DFT results

HSEsol run on ordered LiIn₀.₅Ga₀.₅S₂ (space group I-4) finished: electron effective mass = 0.32 m_e
r2SCAN+rVV10 run on RuIr₂NiAl₄ (space group P4mm), (110) surface plane, thickness t = 8.4 Å finished: surface energy = 2.48 J/m2